[DFT (PBEsol)] ordered BeS0.5Se0.5 (space group #122): lowest optical-branch frequency at the BZ center (negative for an imaginary mode) = 155.8 cm⁻¹, directionally averaged lattice thermal conductivity κL at 300 K = 56.88 W m-1 K-1, lattice thermal conductivity perpendicular to the c axis at 300 K = 55.88 W m-1 K-1, lattice thermal conductivity in the c direction at 300 K = 58.90 W m-1 K-1, average κL at 300 K (isotopically pure) = 73.00 W m-1 K-1, ⟨ε∞⟩ = 5.799
[DFT (PBEsol)] MoGeO2 (space group R-3m), -2% uniaxial strain along [11-20]: lowest optical-branch frequency at the BZ center (negative for an imaginary mode) = 75.05 cm⁻¹
[DFT (PBEsol)] TaMnCoAl (space group #216): lowest optical-branch frequency at the BZ center (negative for an imaginary mode) = 205.0 cm⁻¹, directionally averaged lattice thermal conductivity κL at 300 K = 22.46 W m-1 K-1, average κL at 300 K (isotopically pure) = 22.46 W m-1 K-1
[DFT (PBEsol)] Ni7Al (space group #139), +1.5% (100) biaxial strain, out-of-plane dimension fixed: lowest optical-branch frequency at the BZ center (negative for an imaginary mode) = 143.4 cm⁻¹
[PET-OMat-S (machine-learned potential)] EuScZn4 (space group #47): lowest optical-branch frequency at the BZ center (negative for an imaginary mode) = 82.98 cm⁻¹
[DFT (LDA)] TaRhNi2 (space group P4/mmm): lowest optical-branch frequency at the BZ center (negative for an imaginary mode) = 129.0 cm⁻¹
[DFT (PBEsol)] CaZnOS (space group #186): lowest optical-branch frequency at the BZ center (negative for an imaginary mode) = 68.62 cm⁻¹, ⟨ε∞⟩ = 4.939, mean long-wavelength refractive index = 2.222, signed birefringence (nε − nω) = -0.171
[DFT (PBEsol)] NaLi3Sr2Te4 (space group #8): lowest optical-branch frequency at the BZ center (negative for an imaginary mode) = 49.05 cm⁻¹, ⟨ε∞⟩ = 5.472, mean long-wavelength refractive index = 2.339
[MACE-MPA-0 (machine-learned potential)] MgPt6Si (space group #123): lowest optical-branch frequency at the BZ center (negative for an imaginary mode) = -85.48 cm⁻¹
[PET-MAD-S 1.6 (machine-learned potential)] ordered InSb0.75P0.25 (space group #8): lowest optical-branch frequency at the BZ center (negative for an imaginary mode) = 31.66 cm⁻¹
[DFT (PBEsol)] Ba3P2O2Se6 (space group #164), biaxially strained by +0.75% in the (0001) plane: lowest optical-branch frequency at the BZ center (negative for an imaginary mode) = -38.92 cm⁻¹
[DFT (PBEsol)] cubic perovskite BaMoO3, biaxially strained by +3.6% in the (001) plane: lowest optical-branch frequency at the BZ center (negative for an imaginary mode) = 119.5 cm⁻¹
[DFT (PBEsol)] Ag3InAl6 (space group #164): lowest optical-branch frequency at the BZ center (negative for an imaginary mode) = -30.02 cm⁻¹
[DFT (r2SCAN)] CuAgZnSiSTe3 (space group #1), biaxially strained by -0.8% in the (001) plane: lowest optical-branch frequency at the BZ center (negative for an imaginary mode) = 43.81 cm⁻¹
[DFT (PBEsol)] NaLiTeO4 (space group #82), uniaxial ε_[110] = +2.4%, ε⊥ = 0: lowest optical-branch frequency at the BZ center (negative for an imaginary mode) = 133.5 cm⁻¹
[DFT (r2SCAN)] Cu2CdSnSSe3 (space group #8), uniaxial ε_[010] = +3%, ε⊥ = 0: lowest optical-branch frequency at the BZ center (negative for an imaginary mode) = 52.21 cm⁻¹
[r2SCAN+D3(BJ)-ATM] Sr2ZrTiO6 (space group #12), +1.6% (001) biaxial strain, out-of-plane dimension fixed: lowest optical-branch frequency at the BZ center (negative for an imaginary mode) = 41.02 cm⁻¹, ⟨ε∞⟩ = 4.852, mean long-wavelength refractive index = 2.203
[hybrid DFT (HSE06)] NiAl4 (space group #166), lattice fixed to that of AgAl4: lowest optical-branch frequency at the BZ center (negative for an imaginary mode) = 65.80 cm⁻¹
[PET-OMat-S (machine-learned potential)] B4P2AsSb (space group P3m1): lowest optical-branch frequency at the BZ center (negative for an imaginary mode) = 96.19 cm⁻¹
[DFT (r2SCAN)] SiCN2 (space group #31), biaxially strained by +2% in the (001) plane: lowest optical-branch frequency at the BZ center (negative for an imaginary mode) = 112.8 cm⁻¹, ⟨ε∞⟩ = 5.155, mean long-wavelength refractive index = 2.271
[DFT (r2SCAN)] RbKAuAs (space group #40): lowest optical-branch frequency at the BZ center (negative for an imaginary mode) = 42.21 cm⁻¹
[hybrid DFT (HSE06)] Zn2ScIn3O8 (space group #166): lowest optical-branch frequency at the BZ center (negative for an imaginary mode) = 81.22 cm⁻¹
[MACE-MPA-0 (machine-learned potential)] In3GaN3Sb (space group #160): lowest optical-branch frequency at the BZ center (negative for an imaginary mode) = 39.59 cm⁻¹
[hybrid DFT (HSE06)] NaIrS2 (space group #164): lowest optical-branch frequency at the BZ center (negative for an imaginary mode) = 114.0 cm⁻¹
[PET-OMat-S (machine-learned potential)] WO3 (space group #14), shear strain of +2.4% between the [001] and [010] directions (remark: doubtful): lowest optical-branch frequency at the BZ center (negative for an imaginary mode) = -41.54 cm⁻¹
[DFT (r2SCAN)] LaPd4Zn (space group #65): lowest optical-branch frequency at the BZ center (negative for an imaginary mode) = 55.12 cm⁻¹
[hybrid DFT (HSE06)] Ni5InTe (space group #123): lowest optical-branch frequency at the BZ center (negative for an imaginary mode) = 99.87 cm⁻¹
[MACE-MPA-0 (machine-learned potential)] ordered Cd0.4Hg0.6Te (space group #160): lowest optical-branch frequency at the BZ center (negative for an imaginary mode) = 17.45 cm⁻¹
[MACE-MPA-0+D3(BJ) (machine-learned potential)] CaZn2SeO6 (space group #146): lowest optical-branch frequency at the BZ center (negative for an imaginary mode) = 98.07 cm⁻¹
[vdW-DF3-opt1] Ga2TeS (space group P63mc): lowest optical-branch frequency at the BZ center (negative for an imaginary mode) = 18.42 cm⁻¹
[MACE-MPA-0 (machine-learned potential)] LaY3Ag2 (space group P4/mmm): lowest optical-branch frequency at the BZ center (negative for an imaginary mode) = 47.17 cm⁻¹
[HSE12s] Ba3Bi2 (space group P-3m1), on the lattice of Sr3Bi2: lowest optical-branch frequency at the BZ center (negative for an imaginary mode) = 54.35 cm⁻¹